{"compound": "cubic HfNb3Co8Cu4", "space_group": "Pm-3m, no. 221", "method": "DFT-r2SCAN", "formation enthalpy [eV atom⁻¹]": 0.02}
{"compound": "hexagonal CrCo5", "space_group": "P-62m, no. 189", "method": "DFT (LDA)", "remark": "doubtful: it includes the strain energy of another functional's geometry", "formation enthalpy [eV atom⁻¹]": 0.06}